Simulation summary

Bi2Te3-type indium(III) telluride, point defect Au_{In}, x_Au = 12.5% by rVV10 -> N(E) within ~0.4 eV of EF 0.458 states/eV per atom